Simulation summary

PET-OMAD-S (machine-learned potential) predicts that GeSi11 (space group Pmm2) has an elastic Debye temperature θD of 528.9 K.